Computed values

HSE run on B4 ZnO, Zn vacancy next to a substitutional Ag impurity at the Zn site, M_tot = 2 μ_B at q = +1, M_tot = 1 μ_B at q = 0 (remark: the spin is unsure; such values missed their lab check) finished: effective phonon energy at charge +1, +1/0 configuration coordinate = 20 meV, reorganization energy in charge state 0, from the optimized geometry of charge state +1 = 0.79 eV, dimensionless Huang–Rhys coupling constant S for the defect relaxing in charge state 0 from its charge +1 geometry = 27, effective phonon energy at charge 0, +1/0 configuration coordinate = 24 meV
r2SCAN+rVV10 run on a single W adatom on Ru(0001) with Ir in a quarter of its top layer (remark: the added element's arrangement is assumed) finished: adatom–Ru bond length (shortest) at the most stable site = 2.31 Å, h_ad at the global-minimum site (zero at the clean surface's outermost atom) = 1.73 Å, net Bader charge at the lowest-energy adsorption site = 0.61 e, absolute Hirshfeld spin moment of the adatom at its most stable site = 0.00 Bohr magnetons